Compound & Space group & Case & Method & Remark & Result \\
\hline
Ti$_6$PtSn & #200 & - & r²SCAN & - & crystal density 7.44 g/cc; energy above the convex hull of competing phases 24 meV per atom; cohesive energy E$_c$ 5.13 eV atom⁻¹; electronic density of states at the Fermi level N(E$_F$) 1.00 per eV per atom \\
TlVO$_3$ & #57 & - & r2SCAN+rVV10 & - & V/N 16 Å3/atom \\
Zr$_2$ZnAs(100) slab & #11 & - & PET-MAD, on structures that it relaxed and DFT didn't & on (100), C next to Zr, O to Zn and Zr & ΔE‡(CO* dissociation, MLIP//MLIP) 0.21 eV \\
ZrNb3C4 & Cmmm & - & r²SCAN & - & crystal density 7.45 g/cc; energy above the convex hull of competing phases 9 meV per atom; cohesive energy E$_c$ 7.67 eV atom⁻¹; electronic density of states at the Fermi level N(E$_F$) 0.36 per eV per atom \\
Ni2Ge3O8 & C2/m & - & r²SCAN & - & V/N 10 Å3/atom \\
Y$_2$Cd$_3$In$_3$ & #47 & - & PBEsol & - & crystal density 7.75 g/cc; energy above the convex hull of competing phases 3 meV per atom; electronic density of states at the Fermi level N(E$_F$) 0.46 per eV per atom \\
Zr$_5$Ge$_3$C(11$\bar{2}$0) slab & #193 & - & r²SCAN & - & work function Φ 4.4 eV \\
SnGeS2 & Pmc21 & (012) surface & r²SCAN & - & surface energy σ 0.2 J/m^2 \\
FeRh$_7$ & #225 & - & r²SCAN & - & largest atom-resolved magnetic moment 3.47 μ_B; μ_0M_s 0.00 T; absolute spin polarisation at the Fermi level 0.00 %; energy gain of the FM state over the most stable alternative spin configuration -81 meV per magnetic atom \\
HfSbH & #187 & - & r2SCAN, under hydrostatic pressure & - & bulk modulus K under hydrostatic loading 117 GPa \\
Pb$_3$GeSe$_4$ & #221 & - & r2SCAN+rVV10 & - & ΔE$_f$ -0.5 eV atom⁻¹ \\
ScTiP & #62 & - & r2SCAN+rVV10 & - & ΔE$_f$ -1.2 eV atom⁻¹ \\